r2SCAN + T-matrix and Boltzmann transport gives a substitutional carbon impurity at the oxygen site (C_{O}) in rutile tin(IV) oxide (1E20 defects/cm3 of charge +4, C shifted off its lattice site (interstitial-like, adjacent vacancy), no phonon scattering by carriers, direction-averaged) (remark: this method missed its lab check on dopants that give free carriers; the defect's scattering is probably a little low) a phonon thermal conductivity degradation (T = 300 K) of 61 % and a thermal resistivity increment ΔW (300 K) of 33 m K/kW.
RPBE ΔSCF on r2SCAN+rVV10 geometries predicts that a C atom (bonded to H, C and S, and to Si of the surface; one of 2 alike) of intact adsorbed thiophene on uncovered (111) face of CoSi2 with a terminal silicon–cobalt–silicon trilayer (areal coverage of 0.91 per square nanometer) (remark: its lab check passed, but had no case like this) has a C 1s core-electron binding energy (CEBE) from EF on a scale anchored to one measured line of 284.54 eV.
RPBE on r2SCAN geometries predicts that slip by 1/2[1-11] on (110) in CoAl (space group Pm-3m) (under 3% tensile strain along the plane's normal, counting the work against that constant stress) (remark: not checked against measurements) has a γus (normal and lateral relaxation) of 904 mJ/m².
r2SCAN+rVV10//rev-vdW-DF2 gives cyclo[C(CH2CH3)CH2CH2CH2CH2CH2] adsorbed on Ru(0001) (remark: the same calculation in rev-vdW-DF2 missed its lab check) an E_f (vs. CH4(g), H2(g)) of 5.24 eV.
B2GP-PLYP-D3(BJ)//ωB97X-D3(BJ) gives electron-impact dissociative attachment of BClI gas forming BCl and I⁻ (remark: not checked against measurements) a 0 K thermochemical threshold energy of -0.95 eV.
r2SCAN+rVV10 predicts that a Cl atom (bonded to In) of intact adsorbed InCl3 on bare NiAl (110) substrate (areal coverage of 1.08 per square nanometer) has a bonded Cl–In distance of 2.32 Å and a vertical distance above the highest heavy atom of the adsorbate-free surface of 4.3 Å.
optB88-vdW//rev-vdW-DF2 gives the reaction TiCl4* + SiH3* → TiCl3* + SiH3Cl* on Si-terminated TiSi(210) (axes b < c < a) (remark: the same calculation in rev-vdW-DF2 missed its lab check) an activation barrier with respect to the separately adsorbed reactants of 0.86 eV.
DD-RSH-CAM predicts that a substitutional scandium impurity at the zirconium site (Sc_{Zr}) in ZrSiO4 (zirconium(IV) silicate) (space group I4_1/amd) (remark: less sure for a partly filled d or f shell; this method missed its lab check) has a (-/+) level relative to the valence band maximum of 1.61 eV and a (-/+) level's depth below the conduction band minimum of 6.37 eV.